Crystal & Space group & Theory & Result \\
\hline
orthorhombic Sn$_5$Ni$_3$Ca$_2$ & Cmc2$_1$ & r2SCAN & Drude plasma frequency 3.22 eV; square root of the mean-square Fermi velocity 5.11 ×10⁵ m/s; λ × ρ$_0$ 25.6 ×10⁻¹⁶ Ω m²; lowest Drude plasma frequency 1.69 eV; ħω_p (max) 4.59 eV; resistivity–mean free path product along the best axis 13.1 ×10⁻¹⁶ Ω m² \\
cubic FeMoVNb & F-43m & r2SCAN & Drude plasma frequency 5.03 eV; square root of the mean-square Fermi velocity 5.04 ×10⁵ m/s; λ × ρ$_0$ 10.4 ×10⁻¹⁶ Ω m²; transport spin polarization -9 % \\
hexagonal Zn$_6$Sc$_2$Si$_3$ & P-62m & r2SCAN & Drude plasma frequency 2.22 eV; square root of the mean-square Fermi velocity 3.91 ×10⁵ m/s; λ × ρ$_0$ 41.7 ×10⁻¹⁶ Ω m²; lowest Drude plasma frequency 2.07 eV; ħω_p (max) 2.48 eV; resistivity–mean free path product along the best axis 34.5 ×10⁻¹⁶ Ω m² \\
hexagonal Pt$_2$PdMg$_3$Y$_3$ & P-62m & r2SCAN & Drude plasma frequency 3.34 eV; square root of the mean-square Fermi velocity 3.13 ×10⁵ m/s; λ × ρ$_0$ 16.0 ×10⁻¹⁶ Ω m²; lowest Drude plasma frequency 2.74 eV; ħω_p (max) 4.29 eV; resistivity–mean free path product along the best axis 9.61 ×10⁻¹⁶ Ω m² \\
ScZr2 & C2/m & r2SCAN & Drude plasma frequency 2.60 eV; square root of the mean-square Fermi velocity 2.68 ×10⁵ m/s; λ × ρ$_0$ 20.8 ×10⁻¹⁶ Ω m²; lowest Drude plasma frequency 2.07 eV; ħω_p (max) 3.02 eV; resistivity–mean free path product along the best axis 15.8 ×10⁻¹⁶ Ω m² \\
tetragonal Pd$_4$SrBa$_2$Sb$_3$ & P-4m2 & r²SCAN+rVV10 & Drude plasma frequency 2.90 eV; square root of the mean-square Fermi velocity 4.26 ×10⁵ m/s; λ × ρ$_0$ 27.2 ×10⁻¹⁶ Ω m²; lowest Drude plasma frequency 2.21 eV; ħω_p (max) 3.18 eV; resistivity–mean free path product along the best axis 22.0 ×10⁻¹⁶ Ω m² \\
cubic Mg$_3$CuO$_4$ & Pm-3m & r2SCAN & Drude plasma frequency 2.82 eV; square root of the mean-square Fermi velocity 4.23 ×10⁵ m/s; λ × ρ$_0$ 26.9 ×10⁻¹⁶ Ω m² \\
tetragonal Ga$_2$Ta$_5$Ge & I4/mcm & r2SCAN & Drude plasma frequency 3.27 eV; square root of the mean-square Fermi velocity 4.08 ×10⁵ m/s; λ × ρ$_0$ 20.1 ×10⁻¹⁶ Ω m²; lowest Drude plasma frequency 3.23 eV; ħω_p (max) 3.36 eV; resistivity–mean free path product along the best axis 19.8 ×10⁻¹⁶ Ω m² \\
cubic Zr$_4$N & Pm-3m & r2SCAN & Drude plasma frequency 4.45 eV; square root of the mean-square Fermi velocity 4.20 ×10⁵ m/s; λ × ρ$_0$ 10.8 ×10⁻¹⁶ Ω m² \\
orthorhombic NiCoNb & Cmcm & r2SCAN & Drude plasma frequency 2.17 eV; square root of the mean-square Fermi velocity 2.22 ×10⁵ m/s; λ × ρ$_0$ 26.2 ×10⁻¹⁶ Ω m²; lowest Drude plasma frequency 2.14 eV; ħω_p (max) 2.19 eV; resistivity–mean free path product along the best axis 23.4 ×10⁻¹⁶ Ω m² \\
rhombohedral Zn$_3$RhMg$_2$ & R-3m & r2SCAN & Drude plasma frequency 5.09 eV; square root of the mean-square Fermi velocity 6.57 ×10⁵ m/s; λ × ρ$_0$ 13.0 ×10⁻¹⁶ Ω m²; lowest Drude plasma frequency 5.04 eV; ħω_p (max) 5.17 eV; resistivity–mean free path product along the best axis 12.2 ×10⁻¹⁶ Ω m² \\
monoclinic Zn$_2$Y$_4$S & C2/m & r2SCAN & Drude plasma frequency 2.20 eV; square root of the mean-square Fermi velocity 3.12 ×10⁵ m/s; λ × ρ$_0$ 35.6 ×10⁻¹⁶ Ω m²; lowest Drude plasma frequency 1.00 eV; ħω_p (max) 3.44 eV; resistivity–mean free path product along the best axis 15.5 ×10⁻¹⁶ Ω m² \\
orthorhombic PdMnNiS$_4$ & Imma & r2SCAN & Drude plasma frequency 2.65 eV; square root of the mean-square Fermi velocity 3.41 ×10⁵ m/s; λ × ρ$_0$ 25.8 ×10⁻¹⁶ Ω m²; lowest Drude plasma frequency 2.38 eV; ħω_p (max) 3.02 eV; resistivity–mean free path product along the best axis 20.6 ×10⁻¹⁶ Ω m² \\
tetragonal Ga$_4$Mn$_2$Ti & I4/mmm & r2SCAN & Drude plasma frequency 3.59 eV; square root of the mean-square Fermi velocity 4.05 ×10⁵ m/s; λ × ρ$_0$ 17.3 ×10⁻¹⁶ Ω m²; lowest Drude plasma frequency 3.31 eV; ħω_p (max) 3.72 eV; resistivity–mean free path product along the best axis 17.0 ×10⁻¹⁶ Ω m² \\
tetragonal AlZnPt$_2$ & P4/mmm & r2SCAN & Drude plasma frequency 7.40 eV; square root of the mean-square Fermi velocity 11.9 ×10⁵ m/s; λ × ρ$_0$ 11.3 ×10⁻¹⁶ Ω m²; lowest Drude plasma frequency 6.17 eV; ħω_p (max) 9.39 eV; resistivity–mean free path product along the best axis 7.48 ×10⁻¹⁶ Ω m² \\
cubic Rh$_3$EuC & Pm-3m & r2SCAN & Drude plasma frequency 2.91 eV; square root of the mean-square Fermi velocity 1.79 ×10⁵ m/s; λ × ρ$_0$ 15.8 ×10⁻¹⁶ Ω m² \\